{"compound": "copper germanium sulphide", "space_group": "Cm, #8", "system": "ordered variant in Cm", "method": "r2SCAN meta-GGA", "volume per atom [Å3/atom]": 18.5}
{"compound": "Au3Sn", "space_group": "Pmmn, #59", "method": "r2SCAN meta-GGA", "crystal density [g/cm³]": 15.43, "mean nearest-neighbor separation [angstrom]": 2.907, "lattice parameter a [angstrom]": 5.106, "unit cell dimension b [angstrom]": 5.925, "c-axis length [angstrom]": 5.048, "mean distance d_avg of the 12 nearest atoms from the Sn site [angstrom]": 3.002}